Calculated properties

With DFT-LDA, we obtain for LaYSc2O6 [P-3m1] (remark: doubtful) a hole eff. mass (directional harmonic avg.) of 1.642 m0.
With EAM (force field), we obtain for CoCu₃ [Pmm2] a frequency of the lowest Γ-point optical mode (negative values denote imaginary frequencies) of 104.9 cm^-1.